Calculated properties

We ran HSEsol on Hf3ZrPt4Ge4 (P-43m) (remark: doubtful: it includes the strain energy of another functional's geometry) and found that its E$_{mix}$ (ref. ZrPtGe and HfPtGe, both F-43m) is -0.282 meV atom⁻¹.
When a Cl dopant on a S site (site 1 of 4) in orthorhombic Ta$_{3}$NbS$_{8}$ (Pmm2) (substitution level 1/16) is calculated with PBE+D3(BJ), the unit cell dimension a is 3.298 angstrom, the unit cell dimension b is 11.78 angstrom, the cell parameter along the c axis is 5.711 angstrom, the mean distance between the dopant and its 3 nearest neighbours is 2.556 angstrom and the ΔV/V (per-atom volumes) is 1.028 %.
We ran SevenNet-l3i5 (machine-learned potential) on monoclinic GeSiN$_{2}$O (P2$_{1}$) and found that its volume per atom is 13.1 Å³ per atom.
When a Bi dopant on a Ge site in orthorhombic Sn$_{3}$Ge$_{2}$SiN$_{8}$ (Imm2) (substitution level 1/4) is calculated with DFT-r2SCAN, the substitutional energy is 3.43 eV.